HCl adsorbed on the clean RuO2(110) surface, coverage 0.85 per nm², reacted: split into Cl (on Ru) and H (on O), 1 Cl-H bond opened by r2SCAN+rVV10 (remark: the slab's magnetism is unchecked; the slab's magnetism is probably much exaggerated) => shortest bond from adsorbate Cl to surface Ru 2.32 Å, shortest bond from adsorbate H to surface O 0.98 Å, shortest hydrogen bond (O-H···Cl, from the surface's H to the acceptor) 2.30 Å
AlMeCl2 adsorbed on Ru(0001), with a quarter layer of O in hcp hollows (2×2), coverage 0.99 per nm², intact by r2SCAN+rVV10 => shortest bond from adsorbate Cl to surface Ru 2.64 Å, shortest bond from adsorbate Al to surface O 1.77 Å, largest change in Al-Cl bond length on adsorption 0.179 Å, largest change in C-H bond length on adsorption 0.002 Å, largest change in Al-C bond length on adsorption 0.001 Å